Computed values

When Zn4MgS3Se2 in Imm2 is calculated with DFT-HSE06, the atomic volume is 21.8 Å³ per atom.
We ran optB88-vdW+U on CuUBa2O6 in Fm-3m and found that its atomic volume is 15.0 Å³ per atom.
When TaAlW2Mo2 in I4/mmm is calculated with DFT-HSE06, the atomic volume is 15.8 Å³ per atom.
We ran SevenNet-l3i5 (machine-learned potential) on AlCs2H5 in P4/mmm and found that its atomic volume is 20.3 Å³ per atom.
We ran DFT-r2SCAN on AlAu6La2 in P-3m1 and found that its atomic volume is 21.7 Å³ per atom.
We ran DFT-r2SCAN on BaPdZn3 in Pm-3m (at 6 GPa) and found that its atomic volume is 21.6 Å³ per atom.
We ran DFT-r2SCAN on AlHf4CN4 in I4mm and found that its atomic volume is 11.2 Å³ per atom.
When NbTaZnCa3O9 in P3m1 is calculated with DFT-r2SCAN, the atomic volume is 12.7 Å³ per atom.